At the PBEsol on r2SCAN+rVV10 geometries level, a shorted capacitor of wurtzite Al0.67Sc0.33N (0001) between Ti-ended TiN(111) electrodes (8 cation planes thick, ordered alloy with zigzag chains of the rarer cation, rock-salt TiN strained to fit the film, single domain, with 1/3 F added for each outermost cation at its top interface, polarized toward the top interface) (remark: the same calculation in HSE06 missed its lab check; the electrode is strained by up to 5.6%) shows an electron SBH at the interface on the tail side of the polarization vector of 0.42 eV, an electron injection barrier at the electrode to which the polarization points of 1.01 eV, a Φ_p (P pointing away from the interface) of 2.40 eV and an E_F − E_V at the interface that the polarisation points towards of 1.81 eV.

According to LDA on r2SCAN+rVV10 geometries, a shorted FeCAP made of (001)-oriented Pca21 Hf0.5Zr0.5O2 and Mo(110) electrodes (8 cation planes thick, ordered alloy, bcc Mo strained to fit the film, abrupt single-domain model, polarization counted from cubic fluorite, with Zr in place of all the outermost cations at its top interface, polarized toward the top interface) (remark: the same calculation in HSE06 missed its lab check) has an electron SBH at the interface on the tail side of the polarization vector of 1.35 eV, an electron injection barrier at the electrode to which the polarization points of 1.85 eV, a Φ_p (P pointing away from the interface) of 2.65 eV and an E_F − E_V at the interface that the polarisation points towards of 2.15 eV.